a mean-field microkinetic model on r2SCAN+rVV10//rev-vdW-DF2 (worse than guessing on published processes) gives thermal ALD of Rh on Rh(111) using RhH(PF3)4 and HCOOH (doses: 10 Pa for 2 s then 100 Pa for 10 s, with 5 s purges) (remark: this model missed its lab check; the slab's lower magnetic state isn't used; self-limited growth, with solid Rh2P favoured; the precursor alone deposits more if its residues can form a compound; growth that counts as self-limited may still rise with the dose) a net Rh gain per ALD cycle at a substrate temperature of 200 °C of 9.0 atoms/nm². a mean-field microkinetic model on r2SCAN+rVV10//rev-vdW-DF2 (worse than guessing on published processes) predicts that thermal ALD of RhSi on Si-terminated MnP-type RhSi(011) (axes b < a < c) from [RhCl(CO)2]2, then SiH3N(CH3)2 (doses: 10 Pa for 2 s then 100 Pa for 10 s, with 5 s purges) (remark: this model missed its lab check; growth from the precursor alone may be false; the model has no sink for the precursor's carbon, so any that stays limits growth; some by-products' volatility is assumed; saturation is unsure, as dense layers rebuild the surface; self-limited growth; the amount may depend on the film's assumed reach) has a net Rh gain per ALD cycle at a substrate temperature of 400 °C of 28 atoms/nm² and a net Si gain per ALD cycle at a substrate temperature of 400 °C of 37 atoms/nm².